First-principles data

| Compound | Space group | Case | Functional | Remark | Result | experimental value |
|---|---|---|---|---|---|---|
| Pb$_{2}$SnSe$_{2}$Te | P-3m1, No. 164 | biaxial ε$_{∥}$ = +3%, (10-10) plane | SevenNet-0 (machine-learned potential) | - | energy difference ΔE with respect to the unstrained lattice 9.422 meV/atom; mean in-plane stress σ$_{∥}$ (positive = tensile) 1.615 GPa | - |
| La$_{2}$PtAu | P4/mmm, No. 123 | - | HSE06 | - | computed band gap 0.00 eV | - |
| In2SeBr3Cl | Fmm2 | - | HSE06 | - | formation energy from the elements -0.50 eV atom⁻¹ | - |
| Hf$_{2}$PdSi$_{2}$ | Immm, No. 71 | - | HSE06 | - | cell volume per atom 16.5 Å^3/atom | - |
| K$_{2}$SnTaO$_{6}$ | Fm-3m, No. 225 | - | r2SCAN | - | formation energy from the elements -2.22 eV atom⁻¹ | - |
| Mg$_{2}$Pd$_{2}$Sn | Immm, No. 71 | - | HSE06 | - | N(E) within ~0.2 eV of E$_{F}$ 0.306 states/eV per atom | - |
| CaScZn$_{4}$ | Pmmm, No. 47 | biaxial ε$_{∥}$ = -1%, (001) plane | PET-MAD-S 1.6 (machine-learned potential) | - | lowest ω$_{opt}$(Γ) (< 0 if imaginary) 91.55 1/cm | - |
| YSc$_{3}$O$_{8}$ | Cm, No. 8 | +1.6% biaxial (010) strain at constant perpendicular cell length | r2SCAN | without LO-TO splitting | maximum zone-center phonon frequency (no LO-TO splitting) 925 1/cm | - |
| ZnIn2Se4 | P-42m | +1% biaxial strain in the (001) plane | LDA | - | lowest ω$_{opt}$(Γ) (< 0 if imaginary) 52.57 1/cm | - |
| Pt$_{2}$CuZn | Fm-3m, No. 225 | - | r2SCAN | - | computed band gap 0.00 eV | - |
| TiVSi | P4/nmm, No. 129 | uniaxial [100] strain of +2%, laterally clamped | PBEsol | without LO-TO splitting | maximum zone-center phonon frequency (no LO-TO splitting) 406 1/cm | - |
| ScZn$_{2}$SbO$_{6}$ | R3, No. 146 | uniaxially strained by +2.4% along [0001] | DD-RSH-CAM | - | computed E$_{g}$^dir 5.837 eV | - |
| Ti$_{3}$Nb$_{2}$Co | P4/mmm, No. 123 | - | optB86b-vdW | - | computed band gap 0.00 eV | - |
| Ca$_{2}$MgSbAs | Cmc2$_{1}$, No. 36 | - | OFR2 | - | computed band gap 0.75 eV | - |
| YTi$_{2}$TaO$_{8}$ | I-4m2, No. 119 | - | r2SCAN | without LO-TO splitting | maximum zone-center phonon frequency (no LO-TO splitting) 903 1/cm | - |
| Ag$_{2}$Cu$_{2}$TiS$_{4}$ | I-42m, No. 121 | - | MS-PBEl | doubtful | conduction-band effective mass 1.14 m_e | - |
| Rb4RuO4 | C2/m | - | HSE06 | - | net spin moment 0.22 μB per atom | - |
| cubic Ba₂CrTeO₆ | Fm3̄m, #225 | - | HSEsol | - | cell volume per atom 13.1 Å^3/atom | - |
| PbZnS2 | R-3m | - | LDA | - | isotropic shear modulus μ (Hill approximation) 28.87 GPa; E$_{VRH}$ 77.60 GPa; elastic constant C$_{11}$ 111.9 GPa; elastic constant C$_{12}$ 68.94 GPa; elastic constant C$_{13}$ 63.68 GPa; elastic constant C$_{33}$ 130.3 GPa | - |
| TlZnF$_{3}$ | Pm-3m, No. 221 | - | PBEsol | doubtful: two programs disagree under PBEsol | computed band gap 3.82 eV | - |
| ZnTaVO$_{6}$ | P1, No. 1 | biaxial ε$_{∥}$ = +1%, (001) plane | HSE06 | - | computed E$_{g}$^dir 4.132 eV | - |
| SrPtBi$_{2}$ | Cmmm, No. 65 | - | OFR2 | - | formation energy from the elements -0.61 eV atom⁻¹ | - |
| Sc$_{4}$AsSbBi$_{2}$ | P2/m, No. 10 | - | PET-MAD-S 1.6 (machine-learned potential) | - | isotropic shear modulus μ (Hill approximation) 38.82 GPa; E$_{VRH}$ 96.92 GPa; Hill-averaged Poisson ratio 0.248; v$_{L}$ (polycrystal) 4.191 km s⁻¹; polycrystalline shear wave velocity 2.426 km s⁻¹; θ$_{D}$^el 274.2 K | - |
| CsRbTlInO$_{4}$ | P2/m, No. 10 | - | PBEsol | - | formation energy from the elements -1.28 eV atom⁻¹ | - |
| SrP$_{4}$ | P2$_{1}$/c, No. 14 | - | r2SCAN+D4 | - | hole effective mass (harmonic mean over directions) 0.454 m_e | - |
| Au$_{3}$TaTe$_{4}$ | P-43m, No. 215 | - | PBEsol | - | cell volume per atom 29.8 Å^3/atom | - |
| Hf3ScPd2Au6 | I4mm | - | PBEsol | - | cell volume per atom 17.5 Å^3/atom | - |
| Ta$_{3}$Al$_{5}$ | Cmmm, No. 65 | - | PBEsol | - | N(E) within ~0.2 eV of E$_{F}$ 0.485 states/eV per atom; isotropic shear modulus μ (Hill approximation) 76.07 GPa; E$_{VRH}$ 195.2 GPa; Hill-averaged Poisson ratio 0.283; v$_{L}$ (polycrystal) 5.356 km s⁻¹; polycrystalline shear wave velocity 2.947 km s⁻¹ | - |
| Ag$_{2}$HgGeTe$_{4}$ | I-42m, No. 121 | - | r2SCAN | - | cell volume per atom 32.3 Å^3/atom | - |
| Cs$_{2}$KInBr$_{4}$ | P2/m, No. 10 | under an applied pressure of 3 GPa | rSCAN | - | computed E$_{g}$^dir 3.189 eV | - |
| tetragonal ZrO$_{2}$ | - | biaxial ε$_{∥}$ = -1%, (100) plane | vdW-DF | - | computed band gap 3.97 eV | unstrained ZrO2 (tetragonal, P42/nmc): band gap = 5.8 eV |
| HfZrS$_{4}$ | P2/m, No. 10 | uniaxially strained by -1% along [010] | rVV10 | - | lowest ω$_{opt}$(Γ) (< 0 if imaginary) 21.01 1/cm | - |